{"formula": "PaNTe", "sg": "P4/nmm", "xc": "DFT (PBE)", "volumetric mass density [g/cc]": 9.02, "energy of cohesion [eV atom⁻¹]": 6.43}
{"formula": "FeOF", "sg": "Amm2", "xc": "r2SCAN+rVV10", "volumetric mass density [g/cc]": 4.17, "formation energy ΔEcp relative to the most competing phases [meV atom⁻¹]": 100, "energy of cohesion [eV atom⁻¹]": 4.93, "experimental value": "FeOF (rutile, P42/mnm): density = 4.56 g/cm³ (X-ray density, X-ray cell)"}
{"formula": "YRhIrSi2", "sg": "P4/nmm", "xc": "r2SCAN meta-GGA", "volumetric mass density [g/cc]": 8.84, "formation energy ΔEcp relative to the most competing phases [meV atom⁻¹]": 39, "energy of cohesion [eV atom⁻¹]": 6.36, "total density of states (TDOS) at EF [per eV per atom]": 0.49}
{"formula": "NaTbO2", "sg": "C2/m", "xc": "r2SCAN meta-GGA", "volumetric mass density [g/cc]": 6.46}